Computed values

Compound, Space group, Case, Functional, Result, observed
MoPt2Cu, P4/mmm, "Nb dopant on a Mo site, sublattice concentration 1/8", r2SCAN, a-axis lattice constant 2.774 Å; c-axis lattice parameter 7.465 Å; average distance from the impurity site to the 12 nearest atoms 2.773 Å; atomic volume change ΔΩ/Ω0 0.468 %, -
moncheite (PtTe2), -, -, PBEsol, a-axis lattice constant 4.046 Å; c-axis lattice parameter 5.133 Å; mass per unit volume 10.28 g/cm³; mean NN distance 2.695 Å; average bond length from Pt to its 6 closest atoms 2.695 Å, "a = 4.026, c = 5.221 Å (Cd(OH)2 type, 293 K, X-ray powder diffraction), density 9.8 g/cm³ (CdI2 type, single crystal, slightly Pt-deficient, trace S, hydrostatic weighing)"
YGe2TaO8, I-4, -, HSE06, a-axis lattice constant 4.859 Å; c-axis lattice parameter 10.68 Å, -
RuAl2, Fddd, "Ca substituting for Ru, 1 in 8", r2SCAN, a-axis lattice constant 4.805 Å; b 8.152 Å; c-axis lattice parameter 8.896 Å; average distance from the impurity site to the 10 nearest atoms 2.812 Å; atomic volume change ΔΩ/Ω0 5.639 %, -
Ca6O5F, C2/m, "Cl substituting for O (site 3 of 3), 1 in 15", r2SCAN, a-axis lattice constant 5.948 Å; b 10.28 Å; c-axis lattice parameter 5.953 Å; average distance from the impurity site to the 6 nearest atoms 2.588 Å; atomic volume change ΔΩ/Ω0 3.208 %, -
GeBi4Se7, P-3m1, -, r2SCAN+rVV10, a-axis lattice constant 4.117 Å; c-axis lattice parameter 22.82 Å, -
MoCuAl10, P-1, -, r2SCAN, a-axis lattice constant 4.892 Å; b 4.892 Å; c-axis lattice parameter 9.267 Å, -
Ti2IrCo2NiAl2, P-4m2, -, r2SCAN, a-axis lattice constant 4.195 Å; c-axis lattice parameter 5.929 Å; mass per unit volume 8.250 g/cm³; mean NN distance 2.559 Å; average bond length from Ni to its 8 closest atoms 2.552 Å, -
orthorhombic MgGeN2, Pna21, "Ag dopant on a Mg site, sublattice concentration 1/8", r2SCAN, a-axis lattice constant 5.500 Å; b 6.684 Å; c-axis lattice parameter 5.179 Å; average distance from the impurity site to the 4 nearest atoms 2.247 Å; atomic volume change ΔΩ/Ω0 1.376 %, -
La2H5, I41/amd, -, PBEsol, a-axis lattice constant 5.509 Å; c-axis lattice parameter 11.23 Å; mass per unit volume 5.511 g/cm³; mean NN distance 2.388 Å; minimum distance between any two atoms 2.376 Å, -
Hf2GeSiO8, C2, -, r2SCAN, a-axis lattice constant 6.760 Å; b 10.45 Å; c-axis lattice parameter 4.780 Å, -
Au4Hf2ZrSn4, Fmm2, "In dopant on a Sn site (site 1 of 2), sublattice concentration 1/12", r2SCAN, a-axis lattice constant 9.090 Å; b 9.081 Å; c-axis lattice parameter 12.88 Å; average distance from the impurity site to the 4 nearest atoms 2.830 Å; atomic volume change ΔΩ/Ω0 0.254 %, -
Zn2Cr3O8, C2/m, "Ga dopant on a Zn site, sublattice concentration 1/4", r2SCAN, a-axis lattice constant 10.05 Å; b 5.823 Å; c-axis lattice parameter 4.980 Å; average distance from the impurity site to the 4 nearest atoms 1.876 Å; atomic volume change ΔΩ/Ω0 -0.506 %, -
Ba4Fe3PbO12, Im-3m, "Sr substituting for Ba, 1 in 8", r2SCAN, a-axis lattice constant 8.032 Å; average distance from the impurity site to the 12 nearest atoms 2.799 Å; atomic volume change ΔΩ/Ω0 -0.856 %, -
CsTi5Se8, C2/m, "Bi substituting for Se (site 3 of 4), 1 in 16", r2SCAN, a-axis lattice constant 19.26 Å; b 3.676 Å; c-axis lattice parameter 9.308 Å; average distance from the impurity site to the 3 nearest atoms 2.798 Å; atomic volume change ΔΩ/Ω0 1.883 %, -
Pd5Ag2, C2/c, -, r2SCAN, a-axis lattice constant 12.43 Å; b 4.870 Å; c-axis lattice parameter 7.216 Å; interaxial angle β in the conventional cell 92.38 deg, -